First-principles data

The recoil ejection of TiO from the surface of initially clean TiN(100) in which N is replaced by 2 O, 11.2 per square nanometre (whole-group outward normal kick of TiO (shared ligands counted), surface bonds 4 Ti-O + 2 O-Ti, Ti depth 0.44 Å below the highest atom, 0.71 nm² cell at 0 K) was studied in DFT (r2SCAN), where its average Bader charge on the bonded Ti neighbours prior to recoil equals 2.12 e.